amorphous HfO2 with 6.7 OH per nm², (cyclopentadienyl)trimethoxohafnium adsorbed on a full inhibitor layer of aniline (bound by aniline + OH* → C6H6N* + H2O; 4.2 per nm²), 1.19 nm² cell
functional: rev-vdW-DF2//r²SCAN+rVV10
remark: not checked against measurements; one patch of a glass that a learned potential made
molecular adsorption energy (negative if bound): -0.58 eV